Within r2SCAN-D4//ωB97X-D3(BJ), gaseous Re(OH)2 (name: dihydroxorhenium) (remark: not checked against measurements) is found to have a vertical electron detachment energy of the anion of 1.35 eV.
the separation of gas-phase Sr(OH) into neutral Sr and OH fragments was studied in r2SCAN-D4//ωB97X-D3(BJ) (remark: not checked against measurements), where its BDE(0 K) equals 4.32 eV.
Within B2GP-PLYP-D3(BJ)//ωB97X-D3(BJ), the reaction SbClBr(g) + e⁻ → SbBr⁺(g) + Cl(g) + 2e⁻ (remark: not checked against measurements) is found to have a reaction threshold energy from thermochemistry at 0 K of 11.32 eV.
Within LAK + defect scattering theory, antimony incorporated on the aluminum sublattice in cubic nickel monoaluminide (NiAl) [Pm-3m] (remark: not checked against measurements) is found to have a dilute-limit defect resistivity per at.% of 1.89 μΩ cm per at.%.
Arsenic incorporated on the oxygen sublattice in alpha-quartz silicon dioxide [P3_221] (q = -1) was studied in DFT-r2SCAN (remark: such values missed their lab check; the frozen core may make Si's shifts 10 to 20% too large), where its initial-state Si 2p ΔBE referenced to the defect-free host (1 atom, distance to defect center 2.2 Å, algebraic minimum over 2 nonequivalent sites at that distance) equals -1.71 eV, its Si 2p BE(defective) − BE(pristine), initial state only, single atom, higher-valued of 2 kinds of site at 2.2 Å from the defect centre equals -1.59 eV, its initial-state chemical shift of the silicon 2p binding energy for one atom 3.0 Å from the centre of the defect, referenced to the perfect lattice equals -0.69 eV and its initial-state chemical shift of the silicon 2p binding energy for one atom 3.5 Å from the centre of the defect, referenced to the perfect lattice equals -0.80 eV.
the gas-phase ion-pair formation e⁻ + EtOH → CH3CHOH⁺ + H⁻ + e⁻ (parent molecule: ethanol) was studied in CCSD(T)//ωB97X-D3(BJ) (remark: not checked against measurements), where its reaction threshold energy from thermochemistry at 0 K equals 10.02 eV.
Within B3LYP-D4/C-PCM with 12 explicit outer waters, [Pd(C2H8N2)(H2O)2]²⁺(aq) (square planar, singlet, ligand bound by 2 amine N; ligand, in any protonation state: ethylenediamine) (remark: a structure keeps a stray imaginary mode) is found to have a Pd–N(ligand amine) distance (mean) of 2.030 Å, a mean bond length ⟨Pd–Ow⟩ of 2.087 Å, a no. of H-bonds donated to outer H₂O of 7 and a nHB accepted from outer-shell waters of 2.
Within RPBE ΔSCF on r2SCAN+rVV10 geometries, a C atom (bonded to O and 2 C, and to Ir of the surface; C-O 1.40 Å, C-C 1.49 to 1.51 Å, C-surface Ir 2.18 Å) of intact adsorbed acetylacetone (enol) on adsorbate-free Ir (111) facet (at a coverage of 0.98/nm²) (remark: its lab check passed, but had no case like this) is found to have a C 1s BE (vs. EF, one-point calibration to experiment) of 285.16 eV.
the reaction MoO2(acac)2* → MoO(acac)2* + O* on Mo(110) precovered with 9.1 H per nm² (1.75 nm² cell, acac: acetylacetonate) was studied in r2SCAN+rVV10//rev-vdW-DF2 (remark: the same calculation in rev-vdW-DF2 missed its lab check on clean surfaces' barriers; the barrier may be too high, as the path starts above the reactants' lowest state; only an estimate, as no saddle converged), where its energy barrier for the surface reaction from the adsorbed initial state equals 0.70 eV and its transition-state level on the energy profile, with the gas-phase reactant as zero equals -5.55 eV.
Within DFT-PBEsol, the band of the symmetric N-H stretch of weakly hydrogen-bonded NH2 bonded to Si (the lower in wavenumber of 2 such; 2 modes per cell) at the reacting site after the step N-H* + MoCl5 → N-MoCl4* + HCl on β-Si3N4(0001) surface terminated with 6.0 NH2 and 6.0 NH per nm² (1.5 nm² supercell) (remark: the product may have lower forms) is found to have a mean bond length ⟨r⟩ of the stretching bonds of 1.028 Å.
Within HSE06 ΔSCF on r2SCAN+rVV10 geometries, a surface Si atom (bonded to 3 Si, and to Ti of the adsorbate; 0.1 Å below the adsorbate-free surface's top heavy atom; one of 2 alike) beside reacted TiBr4 (split into Br3Ti (on Si) and Br (on Si)) on bare Si(100), with buckled dimers (p(2×2)) (coverage 0.85 per nm²) (remark: its lab check passed, but had no case like this; other products may be lower) is found to have a Si 2p3/2 binding energy (referenced to the vacuum level of the adsorbate-free surface, calibrated to one measured line) of 104.17 eV and a Si 2p3/2 CLS relative to the substrate component of -0.12 eV.
a free-standing (101) film of 8 cation layers cut from polar orthorhombic (Pca21) ZrO2 (polar axis c, at +3% biaxial strain, bare) was studied in r2SCAN+rVV10 (remark: not checked against measurements; it may have no barrier to the lower form; only metastable), where its layer-averaged cation Bader charge (cation layer 1, numbered from the positive face of the polarisation) equals 2.58 e, its layer-averaged cation Bader charge (cation layer 2, numbered from the positive face of the polarisation) equals 2.67 e, its layer-averaged cation Bader charge (cation layer 3, numbered from the positive face of the polarisation) equals 2.67 e, its layer-averaged cation Bader charge (cation layer 4, numbered from the positive face of the polarisation) equals 2.68 e, its layer-averaged cation Bader charge (cation layer 5, numbered from the positive face of the polarisation) equals 2.69 e and its layer-averaged cation Bader charge (cation layer 6, numbered from the positive face of the polarisation) equals 2.69 e.
The exchange of a host Al atom with a neighboring Al vacancy in orthorhombic Cu3Al [Pmmn] (3.63 Å hop, jump vector (-0.5, -0.5, -0.33) in fractional coordinates, a < b) was studied in DFT-r2SCAN (remark: not checked against measurements), where its energy barrier Eb equals 3.15 eV.
the gas-phase dissociative ionization e⁻ + HfCl2(OH) → HfCl2 + OH⁺ + 2 e⁻ was studied in PBE0-D3(BJ)//ωB97X-D3(BJ) (remark: not checked against measurements), where its reaction threshold energy from thermochemistry at 0 K equals 18.61 eV.
t-ZrO2:Sm (P42/nmc) with 12.5% Sm on the cation sublattice and 3.12% charge-compensating V_O on the O sublattice (stress-free, Zr28Sm4O62 SQS supercell, one configuration) was studied in DFT-HSE06 (remark: not checked against measurements; the tetragonal cell is distorted, and is tetragonal only on average), where its shortest edge length of the pseudo-cubic unit cell equals 5.146 Å, its intermediate edge length of the pseudocubic cell equals 5.147 Å and its long-axis lattice parameter of the pseudocubic cell equals 5.174 Å.
Within PBEsol ΔSCF on r2SCAN+rVV10 geometries, an S atom (bonded to 2 H, and to 2 Ni of the surface) of intact adsorbed H2S on bare Pnma-NiSi(010) (shortest cell edge along b) (at a coverage of 0.89/nm²) (remark: not checked against measurements; the thin slab distorts; the surface is metastable, as it has a lower form; at best metastable, as a reacted form is lower; a bond of the surface opens) is found to have an EB(S 2p3/2) + Φ(adsorbate-free surface) − EB(S 2p3/2 of S bonded to 2 H in gas-phase H2S) of -1.15 eV.
Within ωB97X-D3(BJ), gaseous W(vinyl)Cl5⁻ (doublet, anion of: pentachloro(vinyl)tungsten) is found to have a tungsten–carbon distance (centre to ligand) of 2.129 Å, a shortest center-to-ligand W-Cl distance of 2.295 Å, a center-to-ligand d_max(W–Cl) of 2.385 Å, a minimum bond angle θ(C–W–Cl) of 79 degrees, a largest ∠C–W–Cl of 165 degrees and a narrowest Cl–W–Cl angle of 86 degrees.
Within DFT-HSE06, an O vacancy near the interface of Al2O3 on Al0.25Ga0.75N(0001) (3.2 Å into the amorphous Al2O3 from interface 2, the N face, (000-1), of Al0.25Ga0.75N against Al2O3, at a site bonded to 3 Al) (remark: one site in one model; includes a wider rearrangement of the stack; not converged with the cell's size; a lower structure may be missing; this method missed its lab check; includes rebonding) is found to have a vertical charge transition level above the Al0.25Ga0.75N VBM (charge +1 → +2) of 1.21 eV, a reorganization energy in the final charge state, q = +1 → +2 of 1.61 eV and a ΔQ (+2/+1) of 13.2 amu^½ Å.
Within scalar-relativistic r2SCAN, an isolated neutral Br–I atom pair (lowest-energy state found, classical scattering from the repulsive branch, as a function of c.m. collision energy) (remark: not checked against measurements) is found to have an elastic momentum-transfer cross section Qm at 100 eV of 5.35 Å², an elastic momentum-transfer cross section Qm at 300 eV of 3.31 Å², an elastic momentum-transfer cross section Qm at 1000 eV of 1.81 Å² and an elastic momentum-transfer cross section Qm at 3000 eV of 0.944 Å².
Boron incorporated on the aluminum sublattice in wurtzite aluminium nitride (M_tot = 1 μ_B at q = +1, M_tot = 0 μ_B at q = 0) was studied in DFT-r2SCAN (remark: from an extrapolated curve; such barriers missed their lab check, and real ones can be far lower), where its Marcus barrier for conduction-band electron capture by the +1 charge state equals 2.08 eV, its classical hole trapping barrier from configuration-coordinate potential energy curves, defect charge 0 before capture equals 0.45 eV and its Eb (Marcus), hole capture, q = 0 equals 0.32 eV.
the aqueous half-reaction [Cu(C4H13N3)(H2O)2]²⁺ + e⁻ ⇌ [Cu(C4H13N3)(H2O)]⁺ + H2O (ligand, in any protonation state: diethylenetriamine) was studied in PBE0-D3(BJ)/SMD//B3LYP-D4 with 12 explicit outer waters (remark: the method's mean absolute error on like measurements is 0.19 V), where its E° vs SHE equals -0.46 V.
Within r2SCAN+rVV10, free-standing α-Al2O3 in the corundum structure (R-3c, (0001) slab, thickness = 8 cation layers) (Miller indices referred to a 4.8 × 4.8 × 13.0 Å cell, 3 H2O adsorbed per 20 Å² surface cell on each side) (remark: this method missed its lab check) is found to have a surface formation energy (mean of both faces, relative to the crystal and free H2O at 0 K) of -0.7 J/m^2 and a [E(slab + n H2O) − E(bare slab) − n E(H2O)]/n of -1.175 eV.
the reaction SiOF(OH)(g) + e⁻ → SiOF(g) + OH⁻(g) was studied in r2SCAN-D4//ωB97X-D3(BJ) (remark: not checked against measurements), where its reaction threshold energy from thermochemistry at 0 K equals 3.50 eV.
Within r2SCAN+rVV10, scandium-doped wurtzite GaN (25% of cation sites) (film orientation (0001), -1% biaxial strain, Ga36Sc12N48 simulation cell, one quasi-random structure) (remark: not checked against measurements) is found to have a squared thickness-mode coupling factor k_t² of 4.7 %.